Computed values

GGA-PBEsol predicts that barium aluminum zirconium oxide (BaAl<sub>2</sub>ZrO<sub>6</sub>) [No. 155] has a m<sub>h</sub>* (harmonic average over directions) of 1.038 m_e.